Computed values

compound, symmetry, system, method, remark, result
C12H8N2Te4, P-1, under an applied pressure of 2 GPa, LDA, -, DOS near E_F (about ±0.4 eV) 0.092 states/eV per atom
IrRh2Pt12, I4/m, at 20 GPa, OFR2, -, DOS near E_F (about ±0.4 eV) 1.409 states/eV per atom
Ni3CuAg6Ru6, Fmm2, strained +6.75% in shear between [001] and [100], HSE06, -, DOS near E_F (about ±0.4 eV) 0.594 states/eV per atom
Co2Mn13, C2/m, -, r2SCAN, doubtful, DOS near E_F (about ±0.4 eV) 0.744 states/eV per atom; spin polarization near the Fermi level -14.93 %; maximum spin magnetic moment on a single atom 3.886 μB